beryllium telluride (BeTe) in P3̄m1, No. 164 was studied in rev-vdW-DF2, where its volume equals 23.4 Å³/atom. Within r²SCAN, ZnCu₂Pd₆ in Fmmm, No. 69 is found to have a density of 10.99 g/cm³, a mean distance to the nearest neighbour of 2.589 Å, a lattice constant a of 3.938 Å, a lattice constant b of 10.79 Å, a lattice constant c of 11.82 Å and a mean distance from the Pd site to its 12 nearest neighbours of 2.729 Å.